r2SCAN predicts that Ti substituting for Ni at the Σ3 (111)[1-10] symmetric tilt grain boundary in fluorite NiSi2 (substituting for Ni on the boundary plane, one solute atom per 0.88 nm²) (remark: not checked against measurements; it has split into two defects; the solute relaxes over 1 Å off that site) has a segregation energy from its most stable form, off the lattice sites beside an empty Ni site, in bulk NiSi2 (negative if bound) of -1.75 eV.